Simulation summary

Crystal & Space group & System & lab value & Theory & Remark & Surface formation energy [J m⁻²] \\
\hline
PtPdSi2 & Pmc21 & (010) surface, 18.0 Å film & - & RPBE & doubtful: it includes the strain energy of another functional's geometry & 1.8 \\
trigonal HfTa$_{2}$C$_{3}$ (hafnium tantalum carbide) & P-3m1 & (10-10) slab, 11.1 Å film & - & MACE-MPA-0 (machine-learned potential) & - & 3.4 \\
rhombohedral Hg1 Se1 Te1 Zn1 & R3m & (11-20) slab, 4.4 Å film & - & PBE+D4 & doubtful: it includes the strain energy of another functional's geometry & 0.2 \\
orthorhombic intermetallic Fe$_{2}$Co & Fmmm & (100) slab, 4.2 Å film & - & LDA & doubtful: it includes the strain energy of another functional's geometry & 3.6 \\
alpha-lanthanum dicarbide & - & (001) slab, 19.6 Å film & - & PBEsol & - & 0.9 \\
θ-tantalum nitride & - & (11-20) slab, 7.3 Å film & - & r2SCAN & - & 3.4 \\
MnFe6 & C2/m & (001) surface, 14.4 Å film & - & MACE-MPA-0 (machine-learned potential) & - & 2.8 \\
orthorhombic intermetallic TaW$_{2}$Mo$_{3}$ & Cmm2 & (010) slab, 4.5 Å film & - & vdW-DF-cx & doubtful: it includes the strain energy of another functional's geometry & 3.4 \\
orthorhombic thallium metavanadate & Pbcm & (010) slab, 11.0 Å film & - & PET-OMAD-S (machine-learned potential) & - & 0.2 \\
rhombohedral C1 Ge1 Si1 Sn1 & R3m & (11-20) slab, 7.5 Å film & - & PBE & - & 1.0 \\
L21 Ru$_{2}$FeSn & - & (110) slab, 4.3 Å film & - & PBEsol & - & 1.9 \\
TaW2 & Fmmm & (100) surface, 4.8 Å film & - & PET-OMAD-S (machine-learned potential) & - & 3.8 \\
Ag & Fm-3m & (111) surface, 18.7 Å film & Ag (Fm-3m): mean surface energy 1.14 J/m² & PBE+D3 & doubtful: it includes the strain energy of another functional's geometry & 1.4 \\
rhombohedral cobalt aluminide & R-3m & (10-10) slab, 3.9 Å film & - & PBE & - & 1.7 \\
tetragonal cupric oxide & P4$_{2}$/mmc & (101) slab, 5.0 Å film & - & PET-MAD-S 1.6 (machine-learned potential) & - & 0.7 \\
monoclinic In$_{3}$Cu$_{5}$O$_{4}$ (indium copper oxide) & P2 & (100) slab, 9.0 Å film & - & PBEsol & doubtful: it includes the strain energy of another functional's geometry & 0.5 \\
monoclinic InGaO$_{3}$ & - & (100) slab, 19.1 Å film & - & PBEsol & - & 0.5 \\
hexagonal titanium monosulfide & P-6m2 & (11-20) slab, 8.2 Å film & - & PBE & - & 1.6 \\
rhombohedral Br1 Hg2 P1 & R3m & (11-20) slab, 8.7 Å film & - & PBE+D3 & doubtful: it includes the strain energy of another functional's geometry & 0.2 \\
chalcopyrite BeSiAs$_{2}$ & - & (110) slab, 7.5 Å film & - & PBEsol & - & 1.0 \\
FeSi-type chromium monosilicide & - & (001) slab, 4.5 Å film & - & PBE & doubtful: it includes the strain energy of another functional's geometry & 1.8 \\
TiRuTe & F-43m & (110) surface, 8.6 Å film & - & WC & doubtful: it includes the strain energy of another functional's geometry & 1.5 \\
rhombohedral CoNiSi$_{4}$ (cobalt nickel silicide) & R-3m & (11-20) slab, 3.8 Å film & - & PBE & doubtful: it includes the strain energy of another functional's geometry & 1.5 \\
monoclinic calcium metavanadate & C2/m & (010) slab, 3.7 Å film & - & PET-MAD-S 1.6 (machine-learned potential) & - & 0.4 \\